Q: What does r2SCAN-D4//ωB97X-D3(BJ) give for the gas-phase dissociative electron attachment e⁻ + P(OEt) → P + OEt⁻ (remark: not checked against measurements)?
A: The thermochemical threshold at 0 K is 1.69 eV.

Q: What does RPA@r2SCAN on r2SCAN+rVV10 geometries give for wurtzite AlN ((0001) film at +2% biaxial strain, uniform polarization reversal through the layered hexagonal structure) (remark: not checked against measurements)?
A: The energy barrier for polarization reversal is 287.3 meV per formula unit.

Task: estimate the LAK on r2SCAN geometries result for an O atom (bonded to 1 In, 1 Ga and 2 Zn; 3.38 Å from the defect) at an O vacancy (charge +2; the missing O was bonded to 2 In and 2 Zn; nearest metals Zn at 2.3 Å, In at 2.4 Å, Zn at 2.5 Å, In at 2.6 Å and Zn at 3.0 Å) in amorphous In-Ga-Zn oxide (In:Ga:Zn = 5:1:6) (remark: such values missed their lab check; a learned potential made the glass; the sign means little, as η is near 1).
Answer: ¹⁷O quadrupolar coupling constant C_Q -2.13 MHz

Task: estimate the B3LYP-D4/C-PCM result for the first transition state in the aqueous cleavage of the Si-O bond of Si(OSiH3)2F-OSiH3 (a cluster model of SiO2) by water (helped by ethylenediamine) (3 further explicit waters, etchant at 1 mol/L, associative path; at this point: Si-O forms and H transfer).
Answer: Si–O distance to the leaving group 1.618 Å, imaginary frequency magnitude 130 1/cm, bond-forming Si–O distance 2.392 Å and bond angle between the attacking and departing groups 80 deg

Task: estimate the r2SCAN+rVV10 result for one Ar atom in amorphous SiOₓ with x = 1.75 (modelled as Si40O70) (at one cell's bottleneck, in a ring of 8 Si and 7 O atoms, centred 2.54 Å from the nearest atom of the undisturbed glass, closest contact Ar to O 2.77 Å) (remark: the glass is a bond-switching model).
Answer: length of the jump through the saddle point 5.1 Å, max. net displacement of a matrix atom in the diffusion jump 0.1 Å, migration energy E<sub>m</sub> for that individual jump from its shallower side, computed with coarser settings 0.61 eV and E<sub>TS</sub> − E(deeper site) for that single hop at coarser settings 0.75 eV

Q: What does ωB97X-D3(BJ) give for the reactant complex of the gas-phase protolysis MoH2Cp2 + HI → MoHCp2I + H2 (singlet state)?
A: The relative entropy at 298 K and 1 bar (vs. separated reactants) is -132.0 J/(mol K) and the sum of Hirshfeld atomic charges Σq over the fragment from reactant 1 is 0.10 e.

Task: estimate the HISS result for an O vacancy with added 2 H near the interface of amorphous HfO2 on monolayer WSe2 (z = 2.0 Å into amorphous HfO<sub>2</sub>, with z = 0 at interface 1) (remark: one site in one model; the defect moves or rebonds away from this site; includes a wider rearrangement of the stack; a lower structure may be missing; not checked against measurements).
Answer: energy released on binding 2 free H atoms at constant charge +2 5.01 eV, binding energy (positive if bound) relative to 2 free H atoms (Fermi level at mid-gap of monolayer WSe2) 5.01 eV and binding energy (positive if bound) relative to 2 free H atoms (Fermi level at the CBM of monolayer WSe2) 6.23 eV

Task: estimate the r2SCAN+rVV10 result for a 6-atom Mn cluster on W(110) (unreacted with the surface) (remark: this method missed its lab check).
Answer: energy of the heaped or upright form less the flat-lying form 1.58 eV